Calculated properties

With DFT-LDA, we obtain for perovskite SrTiO3 with 1 La for Sr and 1 Al for Ti in 4 formula units (lowest arrangement found, (110) film at +2% biaxial strain, space group P1, pseudocubic axes a ≤ b, single domain at 0 K and fixed strain) (remark: the same calculation in r2SCAN+rVV10 missed its lab check; functionals disagree on how polar it is; for one orientation of the dopants; the cell is polar, so this may be a frozen ferroelectric's response; omits the quantum motion that keeps real SrTiO3 non-polar) a lowest principal static dielectric constant of 87.9, a principal static dielectric constant ε2 (ε1 ≤ ε2 ≤ ε3) of 104 and a static dielectric constant κ along the highest-permittivity principal axis of 233.
Calculations on an In atom (bonded to 6 O; 2.91 Å from the defect) at interstitial H (charge +1; as a hydroxyl; nearest metals Zn at 2.4 Å, In at 2.6 Å, Zn at 2.6 Å, Ga at 2.7 Å and In at 2.8 Å) in amorphous In-Ga-Zn-O (In:Ga:Zn = 2:1:1) with r2SCAN meta-GGA (remark: such values missed their lab check, which had only other elements; a learned potential made the glass; includes a lasting rearrangement of the glass) yield a ¹¹⁵In quadrupolar coupling constant C_Q of 254 MHz and a quadrupolar asymmetry of 0.59.
Calculations on single Sn adatom on a free-standing pristine 1H-NbS2 monolayer with r2SCAN+rVV10 on rev-vdW-DF2 geometries (remark: not checked against measurements; noisy, as this method makes the sheet falsely magnetic) yield a through-plane migration barrier across the sheet from the landing site of 5.71 eV.
Calculations on F at the Σ11 (113)[1-10] symmetric tilt grain boundary in fcc Cu (substituted for Cu, areal solute concentration 1.18 atoms/nm²) with r2SCAN meta-GGA yield a smallest distance between an fluorine atom and any copper atom of 2.09 Å, a Bader charge qB of the F impurity of -0.76 e and a solute-induced expansion normal to the boundary (relative to the clean boundary) of -0.01 Å.
Calculations on Hf on W's site beside a vacancy of Se in free-standing monolayer 2H-WSe2 with HSE06 hybrid DFT (remark: such values missed their lab check) yield a (+/0) CTL above the VBM of -0.16 eV, a (+/0) CTL below the CBM of 2.24 eV, an absolute (+1/0) transition level (vacuum level = 0) of -5.63 eV, a (0/-) CTL above the VBM of 0.64 eV, a (0/-) CTL below the CBM of 1.44 eV and an absolute (0/-1) transition level (vacuum level = 0) of -4.84 eV.
Calculations on an AbC BcA-stacked parallel HfS2-on-ZrS2 heterobilayer (registry given bottom first, anions in caps, strained to a shared lattice constant a) with r2SCAN+rVV10 (remark: not checked against measurements) yield an absolute Γ-point VBM position (referenced to the vacuum above) of -6.733 eV, a layer-projected weight of the valence band maximum (VBM) on layer 1 from the bottom of 67 %, a layer-projected weight of the valence band maximum (VBM) on layer 2 from the bottom of 33 %, a conduction band minimum at M relative to the top vacuum level of -5.355 eV, a fraction of the CBM state localized on layer 1 from the bottom of 86 % and a fraction of the CBM state localized on layer 2 from the bottom of 14 %.
With CCSD(T)//PBE0-D3(BJ), we obtain for the gas-phase reaction InMe2(NiPr2) → InHMe2 + iPrN=CMe2 (remark: not checked against measurements) a 298 K reaction enthalpy of 92.8 kJ mol⁻¹.
Calculations on the reaction HfCl4 → HfCl3* + Cl* at a full inhibitor layer of (dimethylamino)trimethylsilane (bound by SiMe3(NMe2) → SiC5H14N* + ½ H2; 1.8 per nm²), less one molecule per cell, on bare Pt(111) (1.67 nm² cell, gas at 10 Pa) with transition-state theory on r2SCAN+rVV10 (remark: not checked against measurements; an unconfirmed saddle; with estimated vibrations) yield a kB T² d ln k/dT for the reaction from the adsorbed state at 250 °C of 0.52 eV, a log10(ν / s⁻¹) of the reaction out of the adsorbed state at 250 °C of 13.1, a common logarithm of the forward reaction rate coefficient (per second, from the adsorbed state) at 250 °C of 8.1, a base-10 logarithm of the reverse rate coefficient in s⁻¹ at 250 °C of 10.4 and a log10 of the one-way (forward) rate per site in s⁻¹ at 250 °C, with no reverse reaction of 4.1.
Calculations on an O atom (bonded to 1 In, 1 Ga and 3 Zn; 3.37 Å from the defect) at an O vacancy (charge 0; the missing O was bonded to 1 In and 2 Ga; nearest metals Ga at 1.2 Å, In at 1.9 Å, Ga at 2.1 Å, Ga at 3.3 Å and Zn at 3.4 Å) in amorphous In-Ga-Zn-O (In:Ga:Zn = 2:1:2) with r2SCAN meta-GGA (remark: not checked against measurements; a learned potential made the glass; it may ionize in a larger cell; with the core hole its sign may differ) yield an initial-state O 1s core-level binding energy shift relative to the O average in the defect-free film of 0.07 eV and an initial-state O 1s core-level binding energy shift relative to the same atom in the defect-free structure of 0.05 eV.
Calculations on gaseous Ir(thd)(CO) (name: carbonyl(2,2,6,6-tetramethyl-3,5-heptanedionato)iridium) with ωB97M-V//ωB97X-D3(BJ) yield an Ir 5d character of the excess-electron orbital in the relaxed anion of 59 %, an Ir 6s character of the excess-electron orbital in the relaxed anion of 34 % and a r_rms of the extra electron's orbital in the relaxed anion of 1.5 Å.
With harmonic transition-state theory on r2SCAN+rVV10//rev-vdW-DF2, we obtain for the reaction Pt(CH3)2(cod)* → Pt(CH2)(CH3)(cod)* + H* on Si-terminated PtSi(011) (axes b < a < c) (cod: 1,5-cyclooctadiene) (remark: the same calculation in rev-vdW-DF2 missed its lab check on barriers; it probably has a faster way to split) a log10 of the forward rate constant in s⁻¹ at 200 °C of 0.6, a log10 of the forward rate constant in s⁻¹ at 300 °C of 2.8, a log10 of the forward rate constant in s⁻¹ at 400 °C of 4.3, a log10 of the reverse rate coefficient in s⁻¹ per surface site at 300 °C, for unit coverages of the reacting species of -7.0 and a log10 of the fraction of gas-phase collisions with the surface that lead to reaction at 300 °C of 0.0.
Calculations on anatase TiO2 co-doped with 1 Y and 1 P on Ti sites per 8 formula units (lowest-energy configuration found, zero stress) with DFT (PBEsol) (remark: the same calculation in r2SCAN+rVV10 missed its lab check; the anatase cell is partly reconstructed; these methods wrongly put other TiO2 phases below rutile) yield an energy difference ΔE relative to the rutile structure of -62.1 meV per formula unit.
Calculations on gas-phase NCO⁺ formation via e⁻ + AlCl2(NCO) → AlCl2 + NCO⁺ + 2e⁻ with ωB97M-V//ωB97X-D3(BJ) (remark: not checked against measurements) yield a minimum energy thermochemically required for the reaction at 0 K of 16.88 eV.
Calculations on an O atom (bonded to 2 In, 1 Ga and 1 Zn; 3.07 Å from the defect) at interstitial H (charge -1; as H on metal; nearest metals Ga at 1.6 Å, Zn at 1.8 Å, Zn at 2.9 Å, Ga at 3.1 Å and Zn at 3.5 Å) in amorphous InGaZnO4 with r2SCAN meta-GGA (remark: such values missed their lab check; a learned potential made the glass; usually not the lowest form at this charge; includes a lasting rearrangement of the glass) yield a ¹⁷O QCC (C_Q) of -3.12 MHz and a quadrupolar asymmetry of 0.78.
Calculations on the reaction Si-O + H2O → Si-OH + H-O of one molecule with one Si-O bond in reduced-density amorphous SiO2 (TS, one representative site with initial d(Si–O) = 1.61 Å and ∠Si–O–Si = 146°, attacked Si neighbors 4 O, leaving O neighbors 2 Si) with r2SCAN+rVV10 (remark: the glass is a bond-switching model) yield a ν_imag (rest of the glass frozen) of 40 1/cm, a r(Si_attacked–O_leaving) of 1.87 Å, an internuclear distance r between the attacked silicon and the oxygen of the attacking molecule of 1.78 Å, a r(O_mol···H_transferred) of 1.45 Å and a separation between the departing oxygen and the hydrogen being transferred of 1.06 Å.
With HSE06 on r2SCAN+rVV10 geometries, we obtain for monoclinic (P21/c) Hf0.5Zr0.5O2 with Ca on 3.12% of the cation sites and compensating vacancies on 1.56% of the O sites (clamped to the polar phase's (001) plane at +2% biaxial strain, in its own lowest orientation, one quasi-random Zr16Hf15CaO63 cell) (remark: not checked against measurements) an energy difference from the polar Pca2_1 film, E − E_film(Pca2_1) of -90.0 meV per formula unit.